According to HSE06, an Irᵢ center in GaN (charge +2, spin 1/2, about Cs symmetry, nucleus: N with 4 Ga at 1.89 to 1.95 Å, 4.05 Å from the atom with the most spin) (remark: this charge is never the stable one) has an isotropic hyperfine parameter A_iso of ¹⁴N of 7.50 MHz, a nitrogen-14 anisotropic hyperfine parameter (A∥ − a)/2 of 2.15 MHz, a CQ(¹⁴N) of 0.59 MHz, a quadrupolar asymmetry parameter ηQ of 0.47, a Voronoi spin population of the atom of 0.040 electrons and an integrated s spin density inside the atomic PAW sphere of 0.003 electrons.
At the r2SCAN on HSE06 geometries level, a Fe_Al center in AlN (charge -1, spin 2, about Cs symmetry, nucleus: N with 3 Al at 1.84 Å and 1 Fe at 2.08 Å, 2.08 Å from the atom with the most spin) (remark: in a test radical the isotropic part was over 25% off the all-electron value) shows an isotropic hyperfine parameter A_iso of ¹⁴N of 3.31 MHz and a nitrogen-14 anisotropic hyperfine parameter (A∥ − a)/2 of 0.59 MHz.
At the r2SCAN on HSE06 geometries level, Mg on B's site next to Si on B's site in BN (space group F-43m) (charge +1, spin 1/2, about Cs symmetry, nucleus: N with 4 B at 1.56 to 1.57 Å, 2.32 Å from the atom with the most spin) (remark: in a test radical the isotropic part was over 25% off the all-electron value) shows an isotropic hyperfine parameter A_iso of ¹⁴N of 5.89 MHz and a nitrogen-14 anisotropic hyperfine parameter (A∥ − a)/2 of 3.98 MHz.